Simulation summary

According to r²SCAN, a Zr3Y electrode on HfO2 (remark: a learned potential made the glass; this method failed a lab check: effective work function on HfO₂) has an effective work function of the metal on the dielectric of 3.38 eV.